A (210)-oriented surface of Sc5Co8Sn3 (Pm-3m) was studied in r²SCAN, where its specific surface energy equals 1.88 J/m^2.
Within r²SCAN, a (111)-oriented surface of CaLa2Fe3C6 (Amm2) is found to have a specific surface energy of 1.30 J/m^2.
A (10-14)-oriented surface of Be5B12 (R3m) was studied in r²SCAN, where its specific surface energy equals 1.50 J/m^2.
A (01-15)-oriented surface of LaAgFe2O6 (R32) was studied in r²SCAN, where its specific surface energy equals 0.93 J/m^2.